First-principles data

| formula | symmetry | method | shear modulus [GPa] | Young's modulus [GPa] |
|---|---|---|---|---|
| GaLiRuSn | F4̄3m | r2SCAN | 28 | 77 |